Simulation summary

Task: estimate the PBEsol result for Ni12P5 [P-1].
Answer: density of states N(E) averaged over approximately EF ± 0.4 eV 0.551 states/eV per atom

Q: What does HISS give for Ti2ZnN [P63/mmc]?
A: The density of states N(E) averaged over approximately EF ± 0.4 eV is 0.321 states/eV per atom.

Q: What does HSE06 give for a neutral Se vacancy (next to 1 Pt and 2 Sn) in a sheet of SnPtS2Se2 (36-atom cell)?
A: The thickness d from the bottommost to the topmost atom is 3.321 Å, the average nearest-neighbor outward relaxation at the defect site is 0.102 Å and the max. displacement of host atoms is 0.702 Å.

Q: What does r²SCAN give for the point defect La_Eu in EuAg5 [P6/mmm] (1 in 6)?
A: The density of states N(E) averaged over approximately EF ± 0.4 eV is 0.988 states/eV per atom, the spin polarization near the Fermi level is 59.97 %, the net spin magnetic moment per cell is 37.04 μ_B and the highest spin moment of any atom is 6.963 μ_B.

Q: What does r²SCAN give for N substituting for C (site 2 of 4) in SnSi5C6 [R3] (1 in 24)?
A: The cell length a is 5.465 Å, the c-axis length is 15.52 Å, the doped-site bond distance d_avg, averaged over the 4 nearest neighbours is 1.955 Å and the change in cell volume per atom is -0.161 %.

Q: What does PBEsol give for the (001) surface of Au6CuAl2 [Fmmm] (18.6 Å film)?
A: The work function is 4.82 eV.

Task: estimate the PET-MAD-S 1.6 (machine-learned potential) result for the (101) face of ZnAl2Se4 [I-42m] (4.9 Å film).
Answer: specific surface energy 0.49 J/m²

Q: What does r²SCAN give for Hf2FeCo4Ni2 [C2]?
A: The magnetic moment is 0.91 μ_B/atom.

Q: What does PBEsol give for the point defect N_i^0 in ZrIrPt2 [P4/mmm] (32-atom cell, from the pure elements)?
A: The E_f is 1.88 eV.

Q: What does optB88-vdW give for the (110) face of Sc5Pt4Zn [P4/mmm] (9.4 Å film)?
A: The work function is 3.24 eV.

Task: estimate the r2SCAN+rVV10 result for the point defect Va_Co^0 in RuCo2PtAl4 [R-3m] (32-atom cell).
Answer: density of states N(E) averaged over approximately EF ± 0.4 eV 0.339 states/eV per atom

Task: estimate the SOGGA result for a vanadium dopant on a Mo site (site 3 of 5) in ordered W0.375Mo0.625 [Pmm2] (1 in 20) (remark: doubtful: it includes the strain energy of another functional's geometry).
Answer: substitution energy E_sub -0.45 eV

Q: What does LDA give for a (110) slab of TiTaMn (about 11 Å thick, with Hf for the outermost Mn)?
A: The work function is 4.39 eV.

Task: estimate the rev-vdW-DF2 result for Br substituting for Cl in SnClI [Pnma] (1 in 8).
Answer: calculated maximum bandgap in the neighbourhood of the Fermi energy 2.244 eV and calculated highest occupied to lowest unoccupied eigenvalue gap 2.244 eV

Q: What does PBEsol+D3(BJ) give for SrGaAlS4 [P4/nbm]?
A: The conduction-band effective mass is 0.40 m_e.

Q: What does r²SCAN give for the point defect Va_O^0 (site 1 of 2) in Sc2IrO6 [P42/mnm] (36-atom cell)?
A: The average nearest-neighbor outward relaxation at the defect site is 0.256 Å and the max. displacement of host atoms is 0.272 Å.

Q: What does EAM (force field) give for the (100) surface of Ag7Al3 [P-1] (7.8 Å film)?
A: The specific surface energy is 1.08 J/m².

Task: estimate the rMS-RPBEl result for a neutral Ba vacancy in BaSrPt [P3m1] (27-atom cell, from the pure elements) (remark: doubtful: it includes the strain energy of another functional's geometry).
Answer: E_f 2.43 eV

Task: estimate the PBEsol result for Mg4Sc5Ni [P4/mmm].
Answer: calculated VBM–CBM gap 0.00 eV

Q: What does HSE06 give for ordered Ta0.25Nb0.75Ru3 [Im-3m]?
A: The calculated VBM–CBM gap is 0.00 eV.

Task: estimate the PBEsol result for the (010) face of MgPb3S3Se [Cm] (8.2 Å film).
Answer: specific surface energy 0.40 J/m²

Q: What does OFR2 give for the point defect Zr_Ga^0 in Zr4IrGa [P4/mcc] (24-atom cell, from the pure elements) (remark: doubtful: it includes the strain energy of another functional's geometry)?
A: The E_f is 1.94 eV.

Task: estimate the HSE06 result for the point defect Ag_Na (5-fold site) in Na2MnP2O7 [P-1] (1 in 8).
Answer: calculated maximum bandgap in the neighbourhood of the Fermi energy 4.573 eV, calculated highest occupied to lowest unoccupied eigenvalue gap 4.573 eV, net spin magnetic moment per cell 20 μ_B and highest spin moment of any atom 4.474 μ_B

Task: estimate the SevenNet-l3i5 (machine-learned potential) result for the (100) face of YTi2Ir2 [I4/mmm] (6.3 Å film).
Answer: specific surface energy 1.35 J/m²